Calculated properties

At the PBEsol on HSE06 geometries level, a Si dangling bond (backed by two Si and one O) (charge 0; spin moment 1 μB; 0.5 Å into the Si from the Si/SiO2 interface at the channel's upper face; nearest its centre are Si at 0.0 Å, O at 1.7 Å and Si at 2.3 Å) in a stack of La-incorporated HfO2/SiO2 on Si(001) (remark: atoms' shifts narrowly missed their lab check; one small model of the interface) shows a change in initial-state Si 2p binding energy caused by the defect at one atom 3.7 Å from its centre of 0.01 eV, a change in initial-state O 1s binding energy caused by the defect at one atom 3.8 Å from its centre of -0.01 eV, a change in initial-state Si 2p binding energy caused by the defect at one atom 3.8 Å from its centre of -0.01 eV, a mean defect-induced chemical shift of the silicon 2p binding energy (initial state, 3 atoms at 3.9 Å from the defect centre) of 0.00 eV, a change in initial-state O 1s binding energy caused by the defect at one atom 4.0 Å from its centre of 0.00 eV and a change in initial-state O 1s binding energy caused by the defect at one atom 4.1 Å from its centre of -0.01 eV.
According to PBEsol on HSE06 geometries, a Si vacancy (charge 0; 4.8 Å into the Si0.75Ge0.25 from the interface; nearest its centre are Si at 2.0 Å, Si at 2.0 Å and Ge at 2.0 Å) in a stack of SiO2/Si0.75Ge0.25(001) strained to Si (remark: atoms' shifts narrowly missed their lab check; one small model of the interface; the alloy is an ordered stand-in) has a change in initial-state Si 2p binding energy caused by the defect at one atom 3.6 Å from its centre of 0.29 eV, a mean defect-induced chemical shift of the silicon 2p binding energy (initial state, 2 atoms at 3.8 Å from the defect centre) of -0.06 eV, a change in initial-state Ge 2p binding energy caused by the defect at one atom 3.8 Å from its centre of -0.12 eV, an initial-state Ge 2p core-level shift (CLS) in binding energy due to the defect for a single atom at 3.9 Å from its centre (lower in value of 2 inequivalent sites there) of -0.14 eV, a defect-induced Ge 2p core-level binding energy shift (initial-state approximation, mean of 2 atoms at 3.9 Å from the defect centre, higher-valued of 2 groups there) of -0.01 eV and an initial-state Si 2p core-level shift (CLS) in binding energy due to the defect for a single atom at 3.9 Å from its centre (lower in value of 2 inequivalent sites there) of -0.15 eV.